We ran DFT-PBEsol on CdHg₂ZnS₄ in I4̄2m, #121 and found that its elastic constant C13 is 57.31 GPa, its elastic constant C33 is 78.55 GPa, its elastic constant C44 is 28.81 GPa, its ν_VRH is 0.362, its longitudinal sound speed in the polycrystalline material is 3.820 km/s and its polycrystalline transverse sound velocity is 1.778 km/s.

When chalcopyrite CuBTe₂ is calculated with DFT (LDA), the elastic constant C13 is 65.70 GPa, the elastic constant C33 is 126.1 GPa, the elastic constant C44 is 63.19 GPa, the ν_VRH is 0.262, the longitudinal sound speed in the polycrystalline material is 4.774 km/s and the polycrystalline transverse sound velocity is 2.709 km/s.

We ran DFT-PBEsol on VAu in P4/mmm, #123 and found that its elastic constant C13 is 173.8 GPa, its elastic constant C33 is 271.2 GPa, its elastic constant C44 is 120.3 GPa, its isotropically averaged Drude plasma energy is 5.822 eV, its intraband plasma energy for polarisation parallel to the basal plane is 6.182 eV and its unscreened plasma frequency along c is 5.023 eV.

When ZrAgSi in P6̄m2, #187 is calculated with DFT-PBEsol, the elastic constant C13 is 106.2 GPa, the elastic constant C33 is 159.7 GPa, the elastic constant C44 is 87.68 GPa, the isotropically averaged Drude plasma energy is 2.506 eV, the intraband plasma energy for polarisation parallel to the basal plane is 2.228 eV and the unscreened plasma frequency along c is 2.986 eV.

We ran DFT-PBEsol on VS in P6̄m2, #187 and found that its elastic constant C13 is 105.1 GPa, its elastic constant C33 is 445.4 GPa, its elastic constant C44 is 146.9 GPa, its ν_VRH is 0.214, its longitudinal sound speed in the polycrystalline material is 8.207 km/s and its polycrystalline transverse sound velocity is 4.950 km/s.

When NaLiSn₂Cl₆ in R3, #146 is calculated with DFT-PBEsol, the elastic constant C13 is 10.67 GPa, the elastic constant C33 is 19.90 GPa, the elastic constant C44 is 6.59 GPa, the ν_VRH is 0.361, the longitudinal sound speed in the polycrystalline material is 2.711 km/s and the polycrystalline transverse sound velocity is 1.265 km/s.

We ran DFT-PBEsol on Au₂AgAl in P4/mmm, #123 and found that its elastic constant C13 is 132.7 GPa, its elastic constant C33 is 153.4 GPa, its elastic constant C44 is 60.51 GPa, its isotropically averaged Drude plasma energy is 7.793 eV, its intraband plasma energy for polarisation parallel to the basal plane is 8.061 eV and its unscreened plasma frequency along c is 7.229 eV.

We ran PBEsol+D3(BJ) on SrLiAs in P6₃/mmc, #194 and found that its elastic constant C13 is 27.06 GPa, its elastic constant C33 is 68.05 GPa, its elastic constant C44 is 44.29 GPa, its ν_VRH is 0.169, its longitudinal sound speed in the polycrystalline material is 4.885 km/s and its polycrystalline transverse sound velocity is 3.082 km/s.